PET-OMat-S (machine-learned potential) gives the neutral point defect Liᵢ in B₅PAs₃Sb in R3m, no. 160 (40-atom cell, from the pure elements) a formation energy E_f of 0.60 eV. PBEsol gives Sn₂Au₃Pd₄ in C2/m, no. 12 a cell volume per atom of 16.6 Å^3/atom. PBEsol predicts that RhRuTe₄ in P2₁/c, no. 14 has a DOS near EF (about ±0.4 eV) of 0.522 states/eV per atom. PBEsol gives the (110) surface of W5Mo in P4/mmm (8.9 Å film) a work function Φ of 4.92 eV. HSE06 predicts that the neutral point defect Pd_{Au} (8-fold site) in Au₄PdSr in P6̄m2, no. 187 (36-atom cell) (remark: doubtful) has a DOS near EF (about ±0.4 eV) of 0.194 states/eV per atom. r2SCAN predicts that MnHfO₄ in P2/c, no. 13 (remark: not the ground state) has a magnetic moment per atom of 0.50 μ_B/atom. HSE06 gives SnSrS₂ in P2₁/m, no. 11 (remark: doubtful: it includes the strain energy of another functional's geometry) an enthalpy of formation of -1.33 eV per atom. HISS predicts that the point defect Ge_{Mo} in MoN in P3m1, no. 156 (1 in 18) has a DOS near EF (about ±0.4 eV) of 0.387 states/eV per atom. r2SCAN gives TiWSiC₃(112̄0) surface in P3m1, no. 156 (7.9 Å film) a mean nearest-neighbour (NN) spacing of 1.912 Å, a film thickness (nucleus to nucleus) of 6.596 Å and a shortest interatomic distance d_min of 1.774 Å. r2SCAN+rVV10 gives the point defect Os_{Ru} in RuMgBa₂O₆ in Fm3̄m, no. 225 (1 in 4) (remark: not the ground state) a ΔE_sub of -1.48 eV. MACE-MPA-0 (machine-learned potential) predicts that a neutral Al vacancy (14-fold site) in MnCo3Al4 in P4/mmm (32-atom cell, from the pure elements) has a formation energy E_f of 2.83 eV. PBEsol gives Pd₃Sr₂P₃ in Immm, no. 71 an enthalpy of formation of -0.97 eV per atom.